DFT results

Task: estimate the HSE06+D3(BJ) result for a neutral Sn-site vacancy (site 2 of 2) in monoclinic Zr$_2$Sn$_3$Se$_{10}$ (C2/m) (30-atom supercell, referenced to the pure elements) (remark: doubtful: it includes the strain energy of another functional's geometry).
Answer: defect formation energy 3.37 eV

Task: estimate the MACE-MPA-0 (machine-learned potential) result for a neutral Pd vacancy (site 5 of 5) in ZrTiPd14 (P4/mmm) (32-atom cell, from the pure elements).
Answer: defect formation energy 1.63 eV

Task: estimate the PET-MAD-S 1.6 (machine-learned potential) result for a neutral Rh-site vacancy (site 2 of 2) in tetragonal TaRu$_2$RhAl$_2$ (P4mm) (48-atom supercell, referenced to the pure elements).
Answer: defect formation energy 2.74 eV

Task: estimate the r²SCAN+D3(BJ)-ATM result for a neutral Mo-site vacancy in cubic Mo$_6$PtGa (Pm$\bar{3}$) (32-atom supercell, referenced to the pure elements).
Answer: defect formation energy 3.00 eV

Q: What does DFT-r2SCAN give for a neutral Sn-site vacancy (site 1 of 6) in monoclinic Sn$_3$SiGe$_4$ (Cm) (48-atom supercell, referenced to the pure elements) (remark: doubtful: a label or description may not fit the structure that was computed)?
A: The defect formation energy is 2.08 eV.

Task: estimate the DFT-r2SCAN result for a neutral Zn-on-Y antisite defect in tetragonal Y$_2$AuZn$_7$ (P$\bar{4}$m2) (30-atom supercell, referenced to the pure elements).
Answer: defect formation energy 2.93 eV

Q: What does r²SCAN+SOC give for a neutral Ta-site vacancy in tetragonal MgTaPd$_6$ (P4/mmm) (32-atom supercell, referenced to the pure elements) (remark: doubtful: it includes the strain energy of another functional's geometry)?
A: The defect formation energy is 3.83 eV.

Task: estimate the DFT-r2SCAN result for a neutral Mg-site vacancy (next to 4 Mg and 12 Zn) in trigonal Mg$_3$AgZn$_8$ (P3m1) (36-atom supercell, referenced to the pure elements).
Answer: defect formation energy 1.14 eV

Task: estimate the DFT-HSE06 result for a neutral P-site vacancy (site 1 of 6) in monoclinic GaB$_2$P$_3$ (Cm) (24-atom supercell, referenced to the pure elements) (remark: doubtful: it includes the strain energy of another functional's geometry).
Answer: defect formation energy 4.23 eV

Task: estimate the DFT-HSE06 result for a neutral Ir-on-Sc antisite defect in orthorhombic Sc$_2$IrCrO$_8$ (Cmmm) (24-atom supercell, referenced to the pure elements) (remark: doubtful: it includes the strain energy of another functional's geometry).
Answer: defect formation energy 5.68 eV

Task: estimate the DFT-r2SCAN result for a neutral C self-interstitial in trigonal MgCO$_3$ (P321) (45-atom supercell, referenced to the pure elements).
Answer: defect formation energy 5.19 eV

Task: estimate the DFT-PBEsol result for a neutral Ir-on-Zr antisite defect in trigonal Zr$_3$IrGa$_5$ (P31m) (27-atom supercell, referenced to the pure elements).
Answer: defect formation energy 2.36 eV

Q: What does BEEF-vdW give for a neutral O-site vacancy (2-fold site) in rhombohedral CaGa$_2$As$_2$O$_7$ (R32) (36-atom supercell, referenced to the pure elements) (remark: doubtful: it includes the strain energy of another functional's geometry)?
A: The defect formation energy is 2.75 eV.

Q: What does PET-OMat-S (machine-learned potential) give for a neutral Sn-site vacancy (site 1 of 2) in orthorhombic SnGe$_2$Si$_2$ (Imm2) (30-atom supercell, referenced to the pure elements)?
A: The defect formation energy is 2.24 eV.

Q: What does r²SCAN+SOC give for a neutral Sb vacancy in Au2Ga2Sb (P63/mmc) (30-atom cell, from the pure elements)?
A: The defect formation energy is 0.53 eV.

Q: What does PET-MAD-S 1.6 (machine-learned potential) give for a neutral Se-site vacancy (site 4 of 6) in monoclinic TaWMoSe$_6$ (Cm) (27-atom supercell, referenced to the pure elements) (remark: doubtful: it includes the strain energy of another functional's geometry)?
A: The defect formation energy is 3.11 eV.

Q: What does DFT-HSE06 give for a neutral I vacancy in a sheet of Mg2MnI6 (36-atom cell, from the pure elements) (remark: doubtful: it includes the strain energy of another functional's geometry)?
A: The defect formation energy is 3.77 eV.

Task: estimate the DFT (LDA) result for a neutral Si-on-C antisite defect (site 1 of 2) in cubic Si$_8$C$_7$Ge (F$\bar{4}$3m) (64-atom supercell, referenced to the pure elements) (remark: doubtful: it includes the strain energy of another functional's geometry).
Answer: defect formation energy 1.79 eV

Q: What does DFT-r2SCAN give for a neutral Co vacancy in Co4PdSe8 (I-4m2) (26-atom cell, from the pure elements)?
A: The defect formation energy is 2.19 eV.

Q: What does DFT-PBEsol give for neutral N at an interstitial site in tetragonal Pd$_5$AuCu$_2$ (I4/mmm) (32-atom supercell, referenced to the pure elements)?
A: The defect formation energy is 1.65 eV.

Task: estimate the DFT-r2SCAN result for a neutral Nb self-interstitial in hexagonal Nb$_4$GaC$_2$P (P$\bar{6}$m2) (32-atom supercell, referenced to the pure elements).
Answer: defect formation energy 1.50 eV

Task: estimate the PET-OMAD-S (machine-learned potential) result for a neutral C-site vacancy (site 2 of 2) in trigonal Ti$_5$NbC$_2$N$_4$ (P3m1) (48-atom supercell, referenced to the pure elements).
Answer: defect formation energy 1.15 eV

Q: What does DFT-r2SCAN give for a neutral Zn-site vacancy in tetragonal Ag$_2$ZnGeTe$_4$ (I$\bar{4}$2m) (32-atom supercell, referenced to the pure elements)?
A: The defect formation energy is 1.60 eV.

Q: What does DFT-HSE06 give for a neutral H self-interstitial in tetragonal RaHN (I4mm) (24-atom supercell, referenced to the pure elements) (remark: doubtful: it includes the strain energy of another functional's geometry)?
A: The defect formation energy is 1.73 eV.